harmonic transition-state theory on RPBE//rev-vdW-DF2 run on the reaction Al(CH3)Cl* → Al(CH3)* + Cl* on Mo(111) finished: log10(k_1/s⁻¹), forward step, T = 200 °C = 11.1, log10(k_1/s⁻¹), forward step, T = 300 °C = 11.4, log10(k_1/s⁻¹), forward step, T = 400 °C = 11.6, common logarithm of the rate constant of the back reaction in s⁻¹ per site, at 300 °C and unit coverages = 9.6
harmonic transition-state theory on r2SCAN+rVV10//rev-vdW-DF2 run on reaction between surface-bound ZnCl and H that leaves Zn and HCl adsorbed on the (111) plane of rhodium (remark: the same calculation in rev-vdW-DF2 missed its lab check on barriers; no saddle, and the path may rise further; the slab's lower magnetic state isn't used) finished: log10 of the forward reaction rate per site in s⁻¹ at unit coverages and 200 °C = -2.4, log10 of the forward reaction rate per site in s⁻¹ at unit coverages and 300 °C = 0.4, log10 of the forward reaction rate per site in s⁻¹ at unit coverages and 400 °C = 2.4, common logarithm of the rate constant of the back reaction in s⁻¹ per site, at 300 °C and unit coverages = 12.7
harmonic transition-state theory on rev-vdW-DF2 run on the reaction CH3C(CH2)CH3* → CH3C(CH2)CH2* + H* on Mo/N-terminated β-Mo2N(001) (remark: this method missed its lab check on barriers) finished: log10(k_1/s⁻¹), forward step, T = 200 °C = 9.5, log10(k_1/s⁻¹), forward step, T = 300 °C = 10.1, log10(k_1/s⁻¹), forward step, T = 400 °C = 10.5, common logarithm of the rate constant of the back reaction in s⁻¹ per site, at 300 °C and unit coverages = 5.5, log10 of the reaction probability per incident gas molecule at 300 °C = 0.0
harmonic transition-state theory on optB88-vdW//rev-vdW-DF2 run on CF3C(O)O* dissociation into CF3* and CO2* on Ir(211) (remark: the same calculation in rev-vdW-DF2 missed its lab check on barriers) finished: log10(k_1/s⁻¹), forward step, T = 200 °C = -8.1, log10(k_1/s⁻¹), forward step, T = 300 °C = -4.3, log10(k_1/s⁻¹), forward step, T = 400 °C = -1.7, common logarithm of the rate constant of the back reaction in s⁻¹ per site, at 300 °C and unit coverages = -6.5
harmonic transition-state theory on r2SCAN+rVV10//rev-vdW-DF2 run on surface reaction CCCC(ad) → 2 C2(ad) on the Si-terminated (011) face of IrSi (lattice constants b < a < c) (remark: the same calculation in rev-vdW-DF2 missed its lab check on barriers) finished: log10(k_1/s⁻¹), forward step, T = 200 °C = -5.7, log10(k_1/s⁻¹), forward step, T = 300 °C = -2.5, log10(k_1/s⁻¹), forward step, T = 400 °C = -0.3, common logarithm of the rate constant of the back reaction in s⁻¹ per site, at 300 °C and unit coverages = 2.2
harmonic transition-state theory on optB88-vdW//rev-vdW-DF2 run on reaction Rh(CH3C(O)CHC(CH2)O)(acac)* → Rh(acac)* + CH3C(O)CHC(CH2)O* on Si-terminated MnP-type RhSi(011) (axes b < a < c), acac: acetylacetonate (remark: the same calculation in rev-vdW-DF2 missed its lab check on barriers; the surface itself rearranges; the saddle is mainly another motion than the bond's breaking) finished: log10(k_1/s⁻¹), forward step, T = 200 °C = 10.5, log10(k_1/s⁻¹), forward step, T = 300 °C = 10.8, log10(k_1/s⁻¹), forward step, T = 400 °C = 11.0, common logarithm of the rate constant of the back reaction in s⁻¹ per site, at 300 °C and unit coverages = 0.9
harmonic transition-state theory on rev-vdW-DF2 run on surface step Ta(C2H5)Cl4* + H* ⟶ TaCl4* + C2H6* on Al3Ta(110) terminated by Al (remark: this method missed its lab check on barriers; a lower minimum lies just before the saddle) finished: log10 of the forward reaction rate per site in s⁻¹ at unit coverages and 200 °C = 9.8, log10 of the forward reaction rate per site in s⁻¹ at unit coverages and 300 °C = 10.3, log10 of the forward reaction rate per site in s⁻¹ at unit coverages and 400 °C = 10.7
harmonic transition-state theory on rev-vdW-DF2 run on the reaction TiF4* + SiCl3* → TiF3* + SiCl3F* on Si-terminated C54-TiSi2(111) (remark: this method missed its lab check on barriers; a lower path, on which other bonds change too, may exist; further bonds break past the saddle) finished: log10 of the forward reaction rate per site in s⁻¹ at unit coverages and 200 °C = -4.9, log10 of the forward reaction rate per site in s⁻¹ at unit coverages and 300 °C = -2.3, log10 of the forward reaction rate per site in s⁻¹ at unit coverages and 400 °C = -0.4, common logarithm of the rate constant of the back reaction in s⁻¹ per site, at 300 °C and unit coverages = 0.1
harmonic transition-state theory on r2SCAN+rVV10//rev-vdW-DF2 run on AlBrCl2(a) → AlBrCl(a) + Cl(a) on the Al-terminated (110) face of Al3Ti (remark: the same calculation in rev-vdW-DF2 missed its lab check on barriers) finished: log10(k_1/s⁻¹), forward step, T = 200 °C = 10.1, log10(k_1/s⁻¹), forward step, T = 300 °C = 10.5, log10(k_1/s⁻¹), forward step, T = 400 °C = 10.9, common logarithm of the rate constant of the back reaction in s⁻¹ per site, at 300 °C and unit coverages = 11.7, log10 of the reaction probability per incident gas molecule at 300 °C = 0.0
harmonic transition-state theory on RPBE//rev-vdW-DF2 run on the reaction cyclo[C(CC)CCHCHCHCH]* → cyclo[C(CC)CCCHCHCH]* + H* on Ru(10-15) finished: log10(k_1/s⁻¹), forward step, T = 200 °C = 7.3, log10(k_1/s⁻¹), forward step, T = 300 °C = 8.4, log10(k_1/s⁻¹), forward step, T = 400 °C = 9.1, common logarithm of the rate constant of the back reaction in s⁻¹ per site, at 300 °C and unit coverages = 7.4
harmonic transition-state theory on r2SCAN+rVV10//rev-vdW-DF2 run on decomposition of adsorbed CCC to adsorbed C2 and adsorbed atomic carbon on Al/Rh-terminated RhAl(110) (remark: the same calculation in rev-vdW-DF2 missed its lab check on barriers) finished: log10(k_1/s⁻¹), forward step, T = 200 °C = -1.0, log10(k_1/s⁻¹), forward step, T = 300 °C = 1.5, log10(k_1/s⁻¹), forward step, T = 400 °C = 3.2, common logarithm of the rate constant of the back reaction in s⁻¹ per site, at 300 °C and unit coverages = 0.5
harmonic transition-state theory on optB88-vdW//rev-vdW-DF2 run on dissociation of adsorbed HF into adsorbed F and H on Si-terminated CoSi2(111) (remark: the same calculation in rev-vdW-DF2 missed its lab check on barriers) finished: log10(k_1/s⁻¹), forward step, T = 200 °C = 9.2, log10(k_1/s⁻¹), forward step, T = 300 °C = 9.6, log10(k_1/s⁻¹), forward step, T = 400 °C = 9.9, common logarithm of the rate constant of the back reaction in s⁻¹ per site, at 300 °C and unit coverages = -0.1, log10 of the reaction probability per incident gas molecule at 300 °C = -2.3